Computed values

bare (110) surface of GaP, etch step *PH2 + *PH → *P + PH3(g) (PH3 forming from PH2 and a neighbouring PH; once the site has reacted with 3 HF), 1.25 nm² surface cell / r2SCAN+rVV10 (remark: not checked against measurements; a better way to the gas may need less; the initial surface may have a lower form) / overall barrier (largest rise from any state to a later one, desorption included): 1.87 eV